At the rev-vdW-DF2 level, a neutral Ta-on-Si antisite (next to 1 Nb, 5 Si, 1 Ta and 3 W) in TaNbWSi6 (Fmm2) (27-atom cell, from the pure elements) (remark: doubtful: it includes the strain energy of another functional's geometry) shows a formation energy of 1.93 eV.
At the r2SCAN+SOC level, TiSi₄TaC₆ (P3m1) shows an electronic density of states near the Fermi level (within about 0.4 eV) of 0.165 states/eV per atom.
According to HSE06 hybrid DFT, Sb incorporated on the As sublattice (Sb(As)) in Ga₄N₂PAs (Amm2) (1 in 6) (remark: doubtful: it includes the strain energy of another functional's geometry) has an energy of substitution of 1.75 eV.
At the HISS level, BaAgCuSb2 (P4/nmm) shows an electronic density of states near the Fermi level (within about 0.4 eV) of 0.274 states/eV per atom.
At the r2SCAN meta-GGA level, a (100)-oriented Si₂GeSn surface (Ama2) (8.0 Å film, hydrogen-capped) shows a valence band maximum below the vacuum level of 4.71 eV.
According to HSE06 hybrid DFT, P incorporated on the Se sublattice (P(Se)) in Cu₂PdGeSe₄ (I4̄2m) (1 in 16) (remark: doubtful: the cells may differ in a second way, such as a distortion that only some of them made, so their differences needn't come from the stated change) has an energy of substitution of 0.52 eV.
At the r2SCAN meta-GGA level, a (100)-oriented TaWMo surface (Fmm2) (7.9 Å film) shows a specific surface energy of 3.71 J/m^2.
According to r2SCAN meta-GGA, Mn incorporated on the Sn sublattice (Mn(Sn)) in stannite AZTS (1 in 4) has a unit-cell edge length a of 5.485 Å, a c of 11.93 Å, a doped-site bond distance d_avg, averaged over the 4 nearest neighbours of 2.283 Å and a change in cell volume per atom of -2.021 %.